Computed values

When tetragonal BeCdSnSiP4 (I-4) is calculated with GGA-PBEsol, the effective mass of electrons is 0.29 m_0. We ran r²SCAN on monoclinic ordered InBr0.75Cl0.25 (Cm) and found that its effective mass of electrons is 0.26 m_0. We ran GGA-PBEsol on triclinic Cu2HgBr2I2 (P1) and found that its effective mass of electrons is 0.16 m_0. When orthorhombic LaAgTe2 (P212121) is calculated with N12 (remark: doubtful), the effective mass of electrons is 0.88 m_0. We ran GGA-PBEsol on monoclinic ScBiO4 (P2/c) and found that its effective mass of electrons is 0.35 m_0. We ran r2SCAN+rVV10 on Sc2CuAgSe4 (Cm) (remark: doubtful) and found that its effective mass of electrons is 0.82 m_0. When trigonal CaSn2Te3 (P-3m1) is calculated with GGA-PBEsol, the effective mass of electrons is 0.15 m_0. We ran r²SCAN on trigonal CdBe7S5Se3 (P3m1) and found that its effective mass of electrons is 0.53 m_0. We ran LDA on tetragonal SrZnGeS4 (I-4) and found that its effective mass of electrons is 0.55 m_0. We ran LDA on triclinic Si3GeS6Se2 (P1) and found that its effective mass of electrons is 0.94 m_0. When monoclinic ordered AlTe0.75S0.25 (Cm) is calculated with rVV10, the effective mass of electrons is 0.30 m_0. When monoclinic Na2Li2TiO4 (C2/m) is calculated with GGA-PBEsol (remark: doubtful), the effective mass of electrons is 1.76 m_0. We ran r²SCAN on rhombohedral Cd3MgS2Te2 (R3m) and found that its effective mass of electrons is 0.14 m_0. When CaSiSeO6 (P312) is calculated with r2SCAN+rVV10, the effective mass of electrons is 0.66 m_0. When Sc4Pt4BiSb3 (P-43m) is calculated with GGA-PBEsol, the effective mass of electrons is 0.12 m_0. We ran LDA on Na2HgBrCl3 (Amm2) and found that its effective mass of electrons is 0.36 m_0. We ran GGA-PBEsol on rhombohedral Mg2Hg2S3Se (R3m) (remark: doubtful: the gap is so narrow that the bands may be inverted) and found that its effective mass of electrons is 0.06 m_0. We ran r²SCAN on orthorhombic CdHg2ZnS4 (Amm2) and found that its effective mass of electrons is 0.09 m_0. We ran MS1 on FrK2TaO4 (I-42m) and found that its effective mass of electrons is 0.48 m_0. When monoclinic Cu4Hg2SiGeS8 (Pm) is calculated with HISS, the effective mass of electrons is 0.22 m_0. We ran r2SCAN+D3(BJ) on trigonal AlPSiS (P3m1) and found that its effective mass of electrons is 0.52 m_0. We ran LDA on rhombohedral CaAl2S4 (R-3m) and found that its effective mass of electrons is 0.27 m_0. When LiGaSe2 (I-42d) is calculated with rev-vdW-DF2, the effective mass of electrons is 0.23 m_0. When tetragonal LaCu2BiO2S2 (P4mm) is calculated with GGA-PBEsol, the effective mass of electrons is 0.30 m_0.